- Co(0001) (clean surface), surface Co atom (bonded to H and 9 Co, and to Si of the adsorbate; 0.1 Å above the adsorbate-free surface's top heavy atom; one of 2 alike) beside the adsorbed product of the step SiH3(NiPr2) → SiH3* + NiPr2*, 1.19 nm⁻² coverage: RPBE ΔSCF on r2SCAN+rVV10 geometries (remark: its lab check passed, but had no case like this; its calibration, in a metal, may not carry over; the product may have lower forms; about the mean of a spin-split line) binding energy of the Co 2p3/2 photoemission line (zero at the Fermi level, calibrated using one measured line) 778.27 eV